Calculated properties

When TiInSn (Cmcm) is calculated with DFT-PBEsol, the D(E) averaged from about 0.2 eV below to about 0.2 eV above EF is 0.616 states/eV per atom. We ran DFT-r2SCAN on AgGa2S3Cl (Cm) and found that its CBM effective mass is 0.27 m0. We ran DFT-r2SCAN on Au2Cu3 (I4/mmm) and found that its D(E) averaged from about 0.2 eV below to about 0.2 eV above EF is 0.277 states/eV per atom. When Ti10ON (P-1) (ε_[001] = +1%, uniaxial) is calculated with DFT-HSE06, the D(E) averaged from about 0.4 eV below to about 0.4 eV above EF is 0.463 states/eV per atom, the energy difference ΔE with respect to the unstrained lattice is 1.087 meV atom⁻¹ and the uniaxial stress (tension positive) is 2.233 GPa. When GeSi8C (R3m) is calculated with PET-OMAD-S (machine-learned potential), the GH is 51.47 GPa, the modulus of elasticity (Hill average) is 130.7 GPa, the C11 is 159.6 GPa, the C12 is 58.08 GPa, the C13 is 53.49 GPa and the C33 is 208.9 GPa. When Hg4P6N12S (I-43m) is calculated with DFT-HSE06, the volume per atom is 13.4 Å³ per atom. When Mn2HfMoO8 (Cmmm) is calculated with MACE-MPA-0 (machine-learned potential), the incompressibility is 147 GPa. We ran PET-OMat-S (machine-learned potential) on V2CoIn (Immm) (remark: without LO-TO splitting) and found that its maximum zone-center phonon frequency (no LO-TO splitting) is 275 cm^-1. When Mg2Pt9Ir (P4/mmm) is calculated with DFT-PBEsol, the D(E) averaged from about 0.4 eV below to about 0.4 eV above EF is 0.950 states/eV per atom, the spin polarization ratio near the Fermi energy is -0.20 %, the GH is 95.89 GPa, the modulus of elasticity (Hill average) is 253.7 GPa, the C11 is 331.5 GPa and the C12 is 194.8 GPa. We ran r²SCAN+rVV10 on NTe (Cmcm) (relaxed from P21/c) and found that its incompressibility is 43 GPa. We ran DFT-r2SCAN on Sc3C2 (R-3m) (at a pressure of 10 GPa) and found that its D(E) averaged from about 0.2 eV below to about 0.2 eV above EF is 0.366 states/eV per atom. We ran DFT-PBEsol on LaTaN2O (Fmmm) ((100) biaxial strain, ε = +0.5%) and found that its volume per atom is 13.0 Å³ per atom. When Nb2MnSe4 (C2/m) (no spin) is calculated with DFT-r2SCAN (remark: doubtful: it includes the strain energy of another functional's geometry), the energy difference ΔE with respect to the ferromagnetically initialised state is 2042 meV per Mn atom. We ran PET-OMat-S (machine-learned potential) on Ni3In2Te2 (C2/m) and found that its volume per atom is 19.8 Å³ per atom. When Sr2Fe2BiAsN (Cm) is calculated with DFT-r2SCAN (remark: doubtful: it includes the strain energy of another functional's geometry), the ΔEf is -0.62 eV/atom. When Mg3Nb2O8 (C2/m) is calculated with DFT-HSE06, the threshold energy for strong absorption (10 per micrometer) is 6.417 eV, the reflectance at 589 nm is 9.935 %, the index of refraction n for 589 nm light is 1.921, the absorption index k at 589 nm is 0.000, the index of refraction n for 193 nm light is 2.737 and the absorption index k at 193 nm is 0.149. We ran DFT-PBEsol on NaLiZnS2 (P3m1) ((0001) biaxial strain, ε = +0.75%) and found that its volume per atom is 18.1 Å³ per atom. When V3Fe (Pm-3n) is calculated with PET-OMat-S (machine-learned potential), the incompressibility is 217 GPa. When HfPdSb (P-62m) ((0001) biaxial strain, ε = -0.5%) is calculated with BLYP, the D(E) averaged from about 0.2 eV below to about 0.2 eV above EF is 0.771 states/eV per atom. We ran M06-SX on C6H12S2 (P-1) (at 1.5 GPa) and found that its calculated band gap is 3.62 eV. When La5Nb2O12 (C2/m) (ε_[100] = +2.25%, uniaxial) is calculated with DFT-r2SCAN, the longest La–neighbour distance in the first coordination sphere is 2.558 Å and the average transverse strain is -0.721 %. When Co3Pd5 (P4/mmm) is calculated with TM, the calculated band gap is 0.00 eV. When TiWMoSe6 (P3m1) is calculated with rVV10, the volume per atom is 21.7 Å³ per atom. We ran HSE03 on LuScNb2Si2 (Pmma) and found that its D(E) averaged from about 0.4 eV below to about 0.4 eV above EF is 0.665 states/eV per atom.